## amorphous In-Ga-Zn oxide (In:Ga:Zn = 1:2:1), O atom (bonded to 1 In and 2 Ga; 2.11 Å from the defect) at interstitial H (charge +1; as a hydroxyl; nearest metals Ga at 2.4 Å, Zn at 2.7 Å, In at 2.7 Å, Ga at 2.8 Å and In at 3.0 Å)
r2SCAN results
remark: such values missed their lab check; a learned potential made the glass
quadrupole coupling C_Q of ¹⁷O: 4.59 MHz
field-gradient asymmetry η: 0.20

## reaction NbCp(CO)* → Nb(Cp)* + CO* on Si-terminated NbSi2(10-12)
optB88-vdW//rev-vdW-DF2 results
remark: this method puts whole depositions too far uphill; the surface itself rearranges
reaction energy (each species adsorbed separately): -0.08 eV

## Ge (space group Fd-3m), ordered alloy with Si on 1 of 8 Ge sites, neutral Ge7Si cell of symmetry P-43m, in shear on (111) along [11-2], other stresses relaxed
r2SCAN results
distance between the Ge-Ge neighbours that the load stretches most (at 0% shear strain): 2.454 Å
distance between the Ge-Ge neighbours that the load stretches most (at 1.4% shear strain): 2.458 Å
distance between the Ge-Ge neighbours that the load stretches most (at 3.5% shear strain): 2.465 Å
distance between the Ge-Ge neighbours that the load stretches most (at 7% shear strain): 2.474 Å
distance between the Ge-Ge neighbours that the load stretches most (at 10.5% shear strain): 2.483 Å
distance between the Ge-Ge neighbours that the load stretches most (at 14% shear strain): 2.492 Å

## Ga DB backed by three N atoms near the interface of SiO2 with the polar faces of GaN, 0.7 Å into the GaN from interface 1, the Ga face, (0001), of GaN against SiO2, total charge 0, reaction: Ga-H + HF → Ga-F + H2
r2SCAN+rVV10 results
remark: one path at one site in one model; the H2 is bound to the site; an end point may not be fully relaxed; more than one step, with one saddle converged; not checked against measurements
energy of the transition state relative to the neutral passivated site alone and HF in the gas: -0.09 eV

## Ga2O3 in the amorphous state, O atom (bonded to 3 Ga; 3.27 Å from the defect) (the lower in coupling of 2 such) at interstitial H (charge +1; as a hydroxyl; nearest metals Ga at 2.4 Å, Ga at 2.5 Å, Ga at 2.6 Å, Ga at 2.7 Å and Ga at 3.2 Å)
LAK on r2SCAN geometries results
remark: such values missed their lab check; a learned potential made the glass
quadrupole coupling C_Q of ¹⁷O: -2.58 MHz

## surface of amorphous InGaZnO4, initially clean, with HF adsorbed at an areal density of 12.0 nm⁻², removal of one surface atom as H2O(g), A = 1.16 nm² per surface cell
rev-vdW-DF2//r2SCAN+rVV10 results
remark: not checked against measurements; a rebuilt layer, which a real surface needn't reach; an upper bound; one patch of a glass that a learned potential made
removal energy (at the easiest site found, with any ligands taken from the surface): 1.01 eV

## Si–N bond cleavage by HF at Si(NH2)2-NH in the Si(NH2)2NH(SiH2NH) ring (silicon nitride cluster model) in aqueous solution, associative attack at 1 molar etchant, with 3 more water molecules included explicitly
r2SCAN-D4/SMD//B3LYP-D4 results
remark: this method missed its lab check
Gibbs energy of the reactant complex relative to the separated reactants (25 °C): 1.2 kJ/mol
Gibbs energy of the first transition state relative to the separated reactants (Si-F forms, 25 °C): 7.8 kJ/mol
Gibbs energy of the first intermediate relative to the separated reactants (adduct, 25 °C): -51.0 kJ/mol
Gibbs energy of the second transition state relative to the separated reactants (H transfer, 25 °C): -39.5 kJ/mol
Gibbs energy of the second intermediate relative to the separated reactants (adduct, 25 °C): -45.3 kJ/mol
Gibbs energy of the third transition state relative to the separated reactants (Si-N breaks and H transfer, 25 °C): -43.9 kJ/mol

## thermal ALD of Ir on Ir(211) from Ir(MeCp)(cod), then O2, then H2, doses: 10 Pa for 2 s then 100 Pa for 10 s then 100 Pa for 10 s, with 5 s purges, cod: 1,5-cyclooctadiene
a mean-field microkinetic model on optB88-vdW//rev-vdW-DF2 (worse than guessing on published processes) results
remark: this model missed its lab check; every site acts as a step edge in the model; the precursor already loosens a ligand as it lands; the model has no sink for the precursor's carbon, so any that stays limits growth; self-limited growth
net Ir growth per cycle (200 °C): 0.66 atoms/nm²
net Ir growth per cycle (300 °C): 1.7 atoms/nm²